{"formula": "orthorhombic La3NbO7", "sg": "C222_1, #20", "case": "(001)-oriented surface, terminated by La2O3 over O and, on the other side, terminated by O over O and LaNb", "xc": "r2SCAN", "average surface formation energy [J/m^2]": 1.00, "energy of occupied surface states above the valence band maximum [eV]": 0.12, "mean direction-averaged surface stress (tensile positive) [N/m]": 0.3}
{"formula": "tetragonal Pt5GaP", "sg": "P4/mmm, #123", "case": "(100)-oriented surface, terminated by Pt3P over Pt2Ga and, on the other side, terminated by Pt2Ga over Pt3P", "xc": "r2SCAN", "average surface formation energy [J/m^2]": 1.70, "mean direction-averaged surface stress (tensile positive) [N/m]": 2.3}
{"formula": "Mo2GaC MAX phase", "sg": "P63/mmc", "case": "(10-11) surface, ending in Ga over Mo and C and, on the other side, ending in Mo over C", "xc": "r2SCAN", "average surface formation energy [J/m^2]": 1.95, "mean direction-averaged surface stress (tensile positive) [N/m]": 2.7}
{"formula": "orthorhombic Mg6Ir", "sg": "Cmcm, #63", "case": "(001)-oriented surface, terminated by 2 Mg over Mg and, on the other side, terminated by Mg over Mg2Ir", "xc": "r2SCAN", "average surface formation energy [J/m^2]": 1.04, "mean direction-averaged surface stress (tensile positive) [N/m]": 1.2}
{"formula": "cubic PtAsP", "sg": "P2_13, #198", "case": "(210)-oriented surface, terminated by P over a half layer of Pt, As, As and As and, on the other side, terminated by As over a half layer of Pt and P", "xc": "r2SCAN", "average surface formation energy [J/m^2]": 1.68, "mean direction-averaged surface stress (tensile positive) [N/m]": 0.9}
{"formula": "tetragonal Nb2RuPtSn2", "sg": "I-42d, #122", "case": "(001)-oriented surface, terminated by Nb2Sn2 over RuPt and, on the other side, terminated by RuPt over Nb2Sn2", "xc": "r2SCAN", "average surface formation energy [J/m^2]": 2.23, "mean direction-averaged surface stress (tensile positive) [N/m]": 1.6}
{"formula": "L12 Zr3Al", "case": "(110)-oriented surface, terminated by ZrAl over 2 Zr and, on the other side, terminated by 2 Zr over ZrAl", "xc": "r2SCAN", "average surface formation energy [J/m^2]": 2.00, "mean direction-averaged surface stress (tensile positive) [N/m]": 2.1}
{"formula": "monoclinic Sm3IrO7", "sg": "Pm, #6", "case": "(010)-oriented surface, terminated by 2 O over SmIr, 2 O, Sm2O3 and 2 O and, on the other side, terminated by Sm2O3 over 2 O", "xc": "r2SCAN", "average surface formation energy [J/m^2]": 1.34, "mean direction-averaged surface stress (tensile positive) [N/m]": 0.8}
{"formula": "tetragonal MgNbRu2", "sg": "P4/mmm, #123", "case": "(100)-oriented surface, terminated by MgNb over 2 Ru and, on the other side, terminated by 2 Ru over MgNb", "xc": "r2SCAN", "average surface formation energy [J/m^2]": 2.70, "mean direction-averaged surface stress (tensile positive) [N/m]": 0.7}
{"formula": "monoclinic Rb2Gd4Cu4S9", "sg": "C2/m, #12", "case": "(001)-oriented surface, terminated by S over Gd and, on the other side, terminated by RbCuS over S", "xc": "r2SCAN", "average surface formation energy [J/m^2]": 0.50, "mean direction-averaged surface stress (tensile positive) [N/m]": 0.2}
{"formula": "SrGaSn", "sg": "P63/mmc", "case": "(0001) surface, ending in Sn over Ga and, on the other side, ending in Sr over Sn", "xc": "r2SCAN", "average surface formation energy [J/m^2]": 0.95, "mean direction-averaged surface stress (tensile positive) [N/m]": 0.8}
{"formula": "hexagonal Ir6Sn5B2", "sg": "P-62m, #189", "case": "(11-20)-oriented surface, terminated by a half layer of Sn over 2 Sn and, on the other side, terminated by a half layer of Sn over Sn2B2", "xc": "r2SCAN", "average surface formation energy [J/m^2]": 1.24, "mean direction-averaged surface stress (tensile positive) [N/m]": 1.2}
{"formula": "Ti8GeSi7", "sg": "P-1", "case": "(01-1) surface, ending in Ti over Si, Si, Ti and TiGe and, on the other side, ending in TiGe over TiSi", "xc": "r2SCAN", "average surface formation energy [J/m^2]": 2.09, "mean direction-averaged surface stress (tensile positive) [N/m]": 1.3}
{"formula": "AlB2-type titanium diboride", "sg": "P6/mmm, #191", "case": "(0001)-oriented surface, terminated by Ti over 2 B and, on the other side, terminated by 2 B over Ti", "xc": "r2SCAN", "average surface formation energy [J/m^2]": 4.42, "mean direction-averaged surface stress (tensile positive) [N/m]": 0.9}
{"formula": "AgCr2S4", "sg": "Fd-3m", "case": "(110) surface, ending in AgCrS2 over S and, on the other side, ending in S over Cr", "xc": "r2SCAN", "average surface formation energy [J/m^2]": 0.78, "mean direction-averaged surface stress (tensile positive) [N/m]": 0.7}
{"formula": "tetragonal Mg2NiIr5B2", "sg": "P4/mbm, #127", "case": "(100)-oriented surface, terminated by B over Ir and, on the other side, terminated by Mg over Ir", "xc": "r2SCAN", "average surface formation energy [J/m^2]": 2.38, "mean direction-averaged surface stress (tensile positive) [N/m]": 1.1}
{"formula": "CaPt3Ga2", "sg": "P6/mmm", "case": "(20-21) surface, ending in Ga over 3 Pt and, on the other side, ending in Ca over Ga", "xc": "r2SCAN", "average surface formation energy [J/m^2]": 1.33, "mean direction-averaged surface stress (tensile positive) [N/m]": 1.5}
{"formula": "hexagonal Hf2GaC", "sg": "P6_3/mmc, #194", "case": "(0001)-oriented surface, terminated by Hf over C and, on the other side, terminated by Ga over Hf", "xc": "r2SCAN", "average surface formation energy [J/m^2]": 2.20, "mean direction-averaged surface stress (tensile positive) [N/m]": 2.9}
{"formula": "orthorhombic ScTi3N4", "sg": "Cmmm, #65", "case": "(010)-oriented surface, terminated by Ti2N2 over ScTiN2 and, on the other side, terminated by ScTiN2 over Ti2N2", "xc": "r2SCAN", "average surface formation energy [J/m^2]": 1.45, "mean direction-averaged surface stress (tensile positive) [N/m]": 3.6}
{"formula": "Cd4TeSe3", "sg": "Pmm2", "case": "(010) surface, ending in CdTe over CdSe and, on the other side, ending in CdSe over CdSe and CdSe", "xc": "r²SCAN+rVV10", "average surface formation energy [J/m^2]": 0.42, "mean direction-averaged surface stress (tensile positive) [N/m]": 0.4}
{"formula": "tetragonal Mg2VRh5B2", "sg": "P4/mbm, #127", "case": "(310)-oriented surface, terminated by Mg over Mg and B and, on the other side, terminated by V2Rh2B2 over Mg", "xc": "r2SCAN", "average surface formation energy [J/m^2]": 2.16, "mean direction-averaged surface stress (tensile positive) [N/m]": 0.9}
{"formula": "monoclinic TaW8Mo3", "sg": "C2/m, #12", "case": "(20-1)-oriented surface, terminated by a half layer of W over Mo and Ta and, on the other side, terminated by a half layer of W over W, W, W, Mo and W", "xc": "r2SCAN", "average surface formation energy [J/m^2]": 3.95, "mean direction-averaged surface stress (tensile positive) [N/m]": 3.3}
{"formula": "orthorhombic Ni4Sn3Sb", "sg": "Pmm2, #25", "case": "(001)-oriented surface, terminated by Sn over 2 Ni and Sb and, on the other side, terminated by Sn over 2 Ni and Sn", "xc": "r2SCAN", "average surface formation energy [J/m^2]": 1.25, "mean direction-averaged surface stress (tensile positive) [N/m]": -0.7}
{"formula": "tetragonal Sc4Mg3Ga", "sg": "P4/mmm, #123", "case": "(001)-oriented surface, terminated by Sc over Ga and, on the other side, terminated by Mg over Sc", "xc": "r2SCAN", "average surface formation energy [J/m^2]": 1.11, "mean direction-averaged surface stress (tensile positive) [N/m]": 1.3}
{"formula": "rhombohedral CuGeAsS", "sg": "R3m, #160", "case": "(10-11)-oriented surface, terminated by As over Ge and, on the other side, terminated by Cu over S", "xc": "r2SCAN", "average surface formation energy [J/m^2]": 0.92, "mean direction-averaged surface stress (tensile positive) [N/m]": 0.3}
{"formula": "orthorhombic Li4Si2H", "sg": "Cmmm, #65", "case": "(010)-oriented surface, terminated by Li over Si and, on the other side, terminated by Li2H over Li", "xc": "r2SCAN", "average surface formation energy [J/m^2]": 0.65, "mean direction-averaged surface stress (tensile positive) [N/m]": 0.1}
{"formula": "hexagonal YPdSn", "sg": "P-62m, #189", "case": "(10-10)-oriented surface, terminated by Sn over Pd and, on the other side, terminated by YPdSn over Sn", "xc": "r2SCAN", "average surface formation energy [J/m^2]": 1.26, "mean direction-averaged surface stress (tensile positive) [N/m]": 1.3}
{"formula": "hexagonal Zr9Mo4O3", "sg": "P6_3/mmc, #194", "case": "(0001)-oriented surface, terminated by MoO3 over 3 Zr and, on the other side, terminated by 3 Zr over Zr3Mo3", "xc": "r2SCAN", "average surface formation energy [J/m^2]": 2.33, "mean direction-averaged surface stress (tensile positive) [N/m]": 1.1}
{"formula": "cubic Pr3InO", "sg": "Pm-3m, #221", "case": "(100)-oriented surface, terminated by PrIn over Pr2O and, on the other side, terminated by Pr2O over PrIn", "xc": "r2SCAN", "average surface formation energy [J/m^2]": 0.97, "mean direction-averaged surface stress (tensile positive) [N/m]": 1.3}
{"formula": "tetragonal Nb3Ru5B2", "sg": "P4/mbm, #127", "case": "(110)-oriented surface, terminated by B over NbRu2 and, on the other side, terminated by 2 Ru over Nb2Ru2B2", "xc": "r2SCAN", "average surface formation energy [J/m^2]": 3.04, "mean direction-averaged surface stress (tensile positive) [N/m]": 1.9}
{"formula": "triclinic Y6CrGe2S14", "sg": "P1, #1", "case": "(011)-oriented surface, terminated by S over S and Y", "xc": "r2SCAN", "average surface formation energy [J/m^2]": 0.66, "mean direction-averaged surface stress (tensile positive) [N/m]": 1.5}
{"formula": "Y2Co12P7", "sg": "P-6", "case": "(0001) surface, ending in YCo6P4 over YCo6P3 and, on the other side, ending in YCo6P3 over YCo6P4", "xc": "r2SCAN", "average surface formation energy [J/m^2]": 2.11, "mean direction-averaged surface stress (tensile positive) [N/m]": 2.1}